Calculated properties

Calculations on orthorhombic Zr$_4$TaWTc$_4$C$_5$ (No. 59) with r²SCAN yield a calculated density of 9.80 g/cc, a decomposition energy ΔE$_d$ (compound minus competing phases) of 45 meV/atom, a cohesive energy E$_c$ of 7.39 eV atom⁻¹ and a Fermi-level density of states of 0.31 per eV per atom.